Calculations on F⁻-induced Si–N bond scission in SiF<sub>3</sub>-NHSiH<sub>3</sub> (a cluster representing silicon nitride) in water (1 further explicit water, etchant at 1 mol/L, associative path) with LC-ωPBE-D3(BJ)/SMD//B3LYP-D4 (remark: this method missed its lab check; with so few waters the separated reactants lie too high, so the etchant seems too reactive) yield a Gibbs energy of the product complex relative to the separated reactants (25 °C) of -83.2 kJ/mol.

Calculations on orthorhombic Ca<sub>2</sub>Pd<sub>2</sub>Cd intermetallic (Immm) (r2SCAN-relaxed structure, a < b < c) with r2SCAN + spin-orbit coupling yield a ballistic conductance per area (across the (111) plane) of 0.576 ×10¹⁵ S/m².

With r2SCAN+rVV10, we obtain for tetragonal PbTiO<sub>3</sub>:Nb (Nb_Ti at a head-to-tail 90° DW, wall plane (101)) (charge state +1, defect at fractional coordinates (0.5, 0.5, 0.5) of the nonpolar parent cell, one defect per 89 Å² of domain wall) (remark: not checked against measurements; the periodic cell distorts the wall's potential step; uncorrected for its images' field, which can attract the wall) a binding energy to the wall (positive if they attract) of 0.072 eV and a size of its energy difference between the two domains of 0.003 eV.

Calculations on a C atom (bonded to 3 H and C; one of 2 alike) of intact adsorbed 3-hexyne on bare TiN(100) surface (coverage 0.86 × 10¹⁴ cm⁻²) with r2SCAN on r2SCAN+rVV10 geometries (remark: a bond of the surface opens) yield a Bader charge of C (ground state) of 0.10 e and a range of the initial-state C 1s shifts over the like atoms (highest less lowest) of 0.06 eV.

Calculations on an O vacancy with added F near the interface of amorphous HfO2 on amorphous InGa3Zn2O8 (0.1 Å into the amorphous HfO2 from interface 2) with HSE06 (remark: one site in one model; the defect moves or rebonds away from this site; a lower structure may be missing; not checked against measurements) yield a binding energy (positive if bound) relative to a free F atom (Fermi level at the VBM of amorphous InGa3Zn2O8) of 1.37 eV, a binding energy (positive if bound) relative to a free F atom (Fermi level at mid-gap of amorphous InGa3Zn2O8) of 2.80 eV and a binding energy (positive if bound) relative to a free F atom (Fermi level at the CBM of amorphous InGa3Zn2O8) of 4.23 eV.

Calculations on an O atom (bonded to 3 Ga; 2.78 Å from the defect) (the higher in coupling of 2 such) at an O vacancy holding one H (charge +1; as H on metal; the missing O was bonded to 2 Ga and 1 Zn; nearest metals Ga at 1.9 Å, Ga at 2.0 Å, Ga at 3.2 Å, Ga at 3.3 Å and Zn at 3.5 Å) in amorphous ternary oxide containing gallium and zinc in a mole ratio of 5 to 1 with HSE06 on r2SCAN geometries (remark: such values missed their lab check; a learned potential made the glass; the sign means little, as η is near 1) yield a quadrupole coupling C_Q of ¹⁷O of -4.69 MHz.

With PW6B95-D3(BJ)//ωB97X-D3(BJ), we obtain for a reaction intermediate of WOCl<sub>4</sub> + BH<sub>3</sub> → WH(O)Cl<sub>3</sub> + BH<sub>2</sub>Cl (ligand exchange, gas phase) (singlet state, after bond formation but before bond cleavage) (remark: not checked against measurements) an enthalpy at 298 K relative to the separated reactants of -68.7 kJ/mol.

Calculations on the reaction Mo((CH3)3CN)(N(CH3)2)2* → Mo(N(CH3)2)2* + (CH3)3CN* on Mo(110) with r2SCAN+rVV10//rev-vdW-DF2 (remark: this method puts whole depositions too far uphill) yield a reaction energy (each species adsorbed separately) of -1.08 eV.

Calculations on a Si substitutional on Sc (Si<sub>Sc</sub>) in monoclinic ordered Sc<sub>0.125</sub>Al<sub>0.875</sub>N (Cm) (ordered alloy, chemical potentials referenced to the elemental phases) with HSE06 (remark: a lower state may be missing; a hybrid suits this metal reservoir poorly; not checked against measurements) yield a formation energy with Fermi level in mid gap of 0.08 eV, a most stable charge with Fermi level in mid gap of 1 e and a formation energy with Fermi level at valence band top (charge +1) of -2.61 eV.

With HISS, we obtain for a single Cl-for-O substitution in amorphous-phase Ga<sub>2</sub>O<sub>3</sub> (at the position of a host O atom formerly bound to Ga (1.86 Å), Ga (1.86 Å) and Ga (1.91 Å)) (remark: a learned potential made the glass; not checked against measurements; one site in one model; the ion has left its site, so it's more like an interstitial near a neutral vacancy; includes a lasting rearrangement of the glass) a transition level below conduction band (+1/-1) of 0.25 eV.

With r2SCAN, we obtain for H interstitial in an amorphous In-Ga mixed oxide (In:Ga = 1:1 by moles of metal) (mean value over the sites) (remark: a learned potential made the glass; not checked against measurements; some of its traps are shallow in r2SCAN, and may ionise in a larger cell) an energy as a hydroxyl beside two trapped electrons less that as a hydride (charge -1) of -0.35 eV.

With one-shot HSE06 on r2SCAN+rVV10 orbitals and geometries, we obtain for a (001) slab in vacuum with 5 cation layers cleaved from bulk α-PbO<sub>2</sub>-type TiO<sub>2</sub> (space group Pbcn) (clean slab, indexed to a 4.5 × 5.5 × 4.9 Å bulk cell) (remark: not checked against measurements; one-shot gaps come out too wide in this compound; the k-mesh can miss a band edge) an electron affinity (mean of both faces) of 3.45 eV and a calculated band gap (counting any surface states) of 4.45 eV.

Calculations on a free-standing (100) slab of monoclinic (P21/c) ZrO<sub>2</sub> with 6 cation layers (1 HF(ads) per side per cell, cell area 28 Å²) with r2SCAN+rVV10 (remark: not checked against measurements) yield a mean bond length of F bound to 1 cation (at the surface) of 1.97 Å, a mean Bader charge of F bound to 1 cation (at the surface) of -0.74 e, a mean bond length of O bound to 2 cations (at the surface) of 1.97 Å, a mean Bader charge of O bound to 2 cations (at the surface) of -1.20 e, a mean bond length of O bound to 4 cations (at the surface) of 2.22 Å and a mean Bader charge of O bound to 4 cations (at the surface) of -1.37 e.

Calculations on an O atom (bonded to 2 In and 1 Ga; 3.71 Å from the defect) at an O vacancy holding one H (charge +1; as H on metal; the missing O was bonded to 2 Ga and 1 Zn; nearest metals Ga at 1.9 Å, Zn at 1.9 Å, Ga at 2.4 Å, Ga at 3.7 Å and Zn at 3.9 Å) in amorphous InGaZnO_x (In/Ga/Zn molar ratio 1/3/2) with r2SCAN (remark: such values missed their lab check; a learned potential made the glass) yield a quadrupole coupling C_Q of ¹⁷O of -3.91 MHz and a field-gradient asymmetry η of 0.40.

Calculations on Y-doped rocksalt Al<sub>0.67</sub>Sc<sub>0.33</sub>N with 12.5% of the cation sites substituted (stress-free, Al<sub>26</sub>Sc<sub>16</sub>Y<sub>6</sub>N<sub>48</sub> SQS supercell, one configuration) with HSE06 on r2SCAN+rVV10 geometries (remark: this method missed its lab check) yield a calculated band gap (counting any defect levels) of 1.97 eV.

Calculations on a germanium dangling bond with two Si back-bonds and one Ge back-bond near the SiO<sub>2</sub>/Si<sub>0.25</sub>Ge<sub>0.75</sub>(001) interface, Si<sub>0.25</sub>Ge<sub>0.75</sub> relaxed (1.4 Å into the Si0.25Ge0.75 from interface 1, total charge +1, reaction: Ge-H + H on an anion → bare Ge + H2) with r2SCAN + transition-state theory with a kT/h prefactor (remark: one path at one site in one model; the same calculation in HSE06 missed its lab check) yield a log10 of the zero-point-corrected reverse rate per second (at 125 °C) of 7.7 and a log10 of the zero-point-corrected reverse rate per second (at 400 °C) of 10.1.